Calculations on CaAu2In (space group Fm-3m) with DFT (PBEsol) yield a density of states within about 0.4 eV of the Fermi energy of 0.365 states/eV per atom.
With DFT (r2SCAN), we obtain for Sb substituting for Pb in pyrite-type PbO2 (space group Pa-3) (1 in 8) a lattice parameter a of 5.351 Å, an average distance from the dopant site to its 6 nearest neighbors of 2.026 Å and a volumetric strain based on volume per atom of -0.884 %.
Calculations on BeAg2SnTe4 (space group I-4) with PET-OMat-S (machine-learned potential) yield a bulk modulus B of 41 GPa.
With hybrid DFT (HSE06), we obtain for scandium on the zirconium site (ScZr) (site 1 of 2) in Zr4C2SbS (space group P-6m2) (1-in-16 replacement) a substitution energy E_sub of -0.03 eV.